First-principles data

| crystal | symmetry | case | functional | remark | result | experimental value |
|---|---|---|---|---|---|---|
| ordered Ga0.5Al0.5O | R-3m | -2.4% uniaxial deformation along [1-100] | HSE06 hybrid DFT | without LO-TO splitting | ω_max(Γ) 739 cm^-1 | - |
| LiSe8 | C2/m | - | HSE06+D3(BJ) | without LO-TO splitting | ω_max(Γ) 386 cm^-1 | - |
| VMnAl | I4mm | - | WC | - | calculated electronic band gap 0.0 eV | - |
| ZrRhCo4 | F-43m | - | r²SCAN+rVV10 | - | atomic volume 13 Å³ per atom | - |
| W6SiAs | Pm-3 | lattice parameters set to V6SiAs values | LAK | - | D(E) averaged from about 0.2 eV below to about 0.2 eV above EF 0.387 states/eV per atom | - |
| Y3Ag | P4/mmm | - | DFT (PBEsol) | - | atomic volume 27 Å³ per atom | - |
| Ba4ZnO5 | I4 | - | r2SCAN meta-GGA | - | reciprocal of the direction-averaged inverse hole effective mass 1.560 m0 | - |
| ZrS2 | P63mc | +2% uniaxial strain along [11-20] | MGGAC | - | calculated electronic band gap 1.7 eV | unstrained ZrS2 (P-3m1): band gap 1.7 eV |
| LiGeNO | Pmmn | - | r2SCAN meta-GGA | - | static relative permittivity 21 | - |
| Ti3Al5 | Pmmm | - | MACE-MPA-0 (machine-learned potential) | - | lowest zone-center optical phonon frequency (negative if imaginary) 162.9 cm^-1 | - |
| Ag5Sn | R32 | (10-10) biaxial strain, ε = +3.6% | rVV10 | - | D(E) averaged from about 0.2 eV below to about 0.2 eV above EF 0.261 states/eV per atom | - |
| Ba4MgTe5 | I4/mmm | - | DFT (PBEsol) | - | reciprocal of the direction-averaged inverse hole effective mass 0.435 m0; VRH shear modulus G 17.64 GPa; VRH-averaged elastic modulus E 44.85 GPa; C11 54.29 GPa; C12 31.43 GPa | - |